At the PBE+D3 level, a neutral Ga vacancy in InGaAlAs3 in Imm2 (30-atom cell) (remark: doubtful) shows a net spin moment of the cell of 0.408 μB and a largest spin moment on one atom of 0.101 μB.

According to r2SCAN+rVV10, a Si-for-N substitution (site 6 of 6) in trigonal InAl5N6 in P3m1 (1 of 24 replaced) (remark: doubtful) has a net spin moment of the cell of 0.125 μB and a largest spin moment on one atom of 0.022 μB.

According to vdW-DF, an Al-for-Ge substitution (site 2 of 3) in monoclinic ordered Ge1.5Si1.5N4 in Pm (1 of 6 replaced) (remark: doubtful: the moment doesn't fit the electron count, so bands are partly filled on this k-mesh) has a net spin moment of the cell of 0.743 μB and a largest spin moment on one atom of 0.220 μB.

At the LDA level, an In-for-Mo substitution (next to 6 Te) in trigonal ordered W0.5Mo0.5STe in P3m1 (doped with 16.7% indium) (remark: doubtful) shows a net spin moment of the cell of 0.075 μB and a largest spin moment on one atom of 0.015 μB.

At the r2SCAN+rVV10 level, Sb substituting for Te (site 2 of 2) in W3MoSe6Te2 in P3m1 (1 in 8) (remark: doubtful: the moment doesn't fit the electron count, so bands are partly filled on this k-mesh) shows a net spin moment of the cell of 0.500 μB and a largest spin moment on one atom of 0.060 μB.

At the GGA-PBE level, a neutral In vacancy defect (next to 3 As and 1 Sb) in rhombohedral ordered In0.4Al0.6As0.8Sb0.2 in R3m (30-atom supercell) (remark: doubtful) shows a net spin moment of the cell of 0.009 μB and a largest spin moment on one atom of 0.002 μB.

According to HSE06, a neutral O vacancy defect (site 4 of 5) in a sheet of niobium(V) oxide (28-atom supercell) (remark: doubtful) has a net spin moment of the cell of 2 μB.

According to GGA-PBEsol, a neutral P vacancy defect in zincblende gallium phosphide (32-atom supercell) (remark: doubtful) has a net spin moment of the cell of 0.330 μB and a largest spin moment on one atom of 0.025 μB.

According to r²SCAN, a Fe-for-Ga substitution in rhombohedral ordered Ga0.5Al0.5P0.5As0.5 in R3m (1 of 7 replaced) has a net spin moment of the cell of 5.002 μB and a largest spin moment on one atom of 3.571 μB.

According to GGA-PBEsol, a neutral P vacancy defect (site 1 of 3) in monoclinic ordered AlP0.75As0.25 in Pm (32-atom supercell) (remark: doubtful: the moment doesn't fit the electron count, so bands are partly filled on this k-mesh) has a net spin moment of the cell of 0.850 μB and a largest spin moment on one atom of 0.060 μB.

According to r²SCAN, a F-for-O substitution (2-fold site) in K2NiF4-type barium orthoplumbate (doped with 25% fluorine) (remark: doubtful) has a net spin moment of the cell of 0.167 μB and a largest spin moment on one atom of 0.044 μB.

At the r²SCAN level, a Sb-for-S substitution in a sheet of WSSe (1 of 12 replaced) (remark: doubtful: the moment doesn't fit the electron count, so bands are partly filled on this k-mesh) shows a net spin moment of the cell of 0.783 μB and a largest spin moment on one atom of 0.095 μB.

According to PBEsol+D3(BJ), a Se-for-P substitution in rhombohedral boron subphosphide in R-3m (1 of 4 replaced) (remark: doubtful) has a net spin moment of the cell of 0.239 μB and a largest spin moment on one atom of 0.055 μB.

According to GGA-PBE, an O-for-N substitution in willemite-II silicon nitride (1 of 16 replaced) (remark: doubtful) has a net spin moment of the cell of 0.117 μB and a largest spin moment on one atom of 0.004 μB.

At the optB86b-vdW+U level, Cu substituting for Zn (site 3 of 4) in MgZn2O3 in P3m1 (25% Cu) (remark: doubtful) shows a net spin moment of the cell of 1 μB and a largest spin moment on one atom of 0.578 μB.

According to GGA-PBE, a neutral N vacancy (site 8 of 8) in Mg4ZrSnSi2N8 in P1 (32-atom cell) (remark: doubtful: the moment doesn't fit the electron count, so bands are partly filled on this k-mesh) has a net spin moment of the cell of 0.558 μB and a largest spin moment on one atom of 0.046 μB.

At the LDA level, a Mn-for-Sc substitution (site 1 of 3) in monoclinic Sc5AlN6 in C2/m (1 of 15 replaced) (remark: doubtful: the moment doesn't fit the electron count, so bands are partly filled on this k-mesh) shows a net spin moment of the cell of 2.32 μB and a largest spin moment on one atom of 2.203 μB.

At the r²SCAN level, a neutral Zn vacancy defect in zinc silicate-II (28-atom supercell) (remark: doubtful) shows a net spin moment of the cell of 2 μB.

According to LDA, Hf substituting for Ta in TaNbO5 in Pmc21 (1 in 4) (remark: doubtful) has a net spin moment of the cell of 0.341 μB and a largest spin moment on one atom of 0.055 μB.

According to LDA, a neutral Cd vacancy defect (site 2 of 2) in trigonal MgCd2Zn3O6 in P3m1 (36-atom supercell) (remark: doubtful: the moment doesn't fit the electron count, so bands are partly filled on this k-mesh) has a net spin moment of the cell of 0.814 μB and a largest spin moment on one atom of 0.112 μB.

According to GGA-PBE, a neutral Bi interstitial in tetragonal LuBi2O4Cl in P4/mmm (32-atom supercell) (remark: doubtful) has a net spin moment of the cell of 0.928 μB and a largest spin moment on one atom of 0.308 μB.

At the GGA-PBE level, a neutral Ga vacancy (site 4 of 5) in Ga5AlN6 in Cm (36-atom cell) shows a net spin moment of the cell of 3 μB and a largest spin moment on one atom of 0.654 μB.

At the LDA level, Sb substituting for S (site 2 of 2) in SnPtS2Se2 in P3m1 (1 in 8) (remark: doubtful) shows a net spin moment of the cell of 0.001 μB and a largest spin moment on one atom of 0.000 μB.

According to BLYP, a neutral P vacancy defect (next to 3 Al and 1 In) in CuPt-ordered In0.5Al0.5P (28-atom supercell) has a net spin moment of the cell of 1 μB and a largest spin moment on one atom of 0.151 μB.

At the B3LYP level, a P-for-S substitution in rhombohedral LiScS2 in R-3m (1 of 26 replaced) (remark: doubtful) shows a net spin moment of the cell of 1 μB and a largest spin moment on one atom of 0.222 μB.

At the PBEsol+D3 level, a Cd-for-Al substitution in rhombohedral ordered In0.5GaAl0.5O3 in R3 (1 of 4 replaced) shows a net spin moment of the cell of 1 μB and a largest spin moment on one atom of 0.133 μB.

At the GGA-PBEsol level, a N-for-O substitution (site 1 of 6) in rhombohedral Mg3Al2O6 in R3m (doped with 16.7% nitrogen) shows a net spin moment of the cell of 1 μB and a largest spin moment on one atom of 0.645 μB.

At the HSE06 level, a Bi-for-S substitution (site 1 of 2) in trigonal ordered HgS0.5Se0.5 in P3m1 (1 of 8 replaced) (remark: doubtful) shows a net spin moment of the cell of 1 μB and a largest spin moment on one atom of 0.209 μB.

According to r²SCAN, B substituting for Zn (site 2 of 2) in MgZn2Se3 in P3m1 (1 in 8) (remark: doubtful: the moment doesn't fit the electron count, so bands are partly filled on this k-mesh) has a net spin moment of the cell of 0.665 μB and a largest spin moment on one atom of 0.145 μB.

According to r²SCAN, a neutral N vacancy defect in wurtzite aluminum nitride (36-atom supercell) has a net spin moment of the cell of 1 μB and a largest spin moment on one atom of 0.103 μB.

At the GGA-PBE level, Mn substituting for Si (site 4 of 6) in Si6Ge5Sn in P3m1 (1 in 18) shows a net spin moment of the cell of 3 μB and a largest spin moment on one atom of 3.599 μB.

According to GGA-PBEsol, a neutral H vacancy defect in monoclinic Li4PH in C2/c (24-atom supercell) has a net spin moment of the cell of 0.955 μB and a largest spin moment on one atom of 0.027 μB.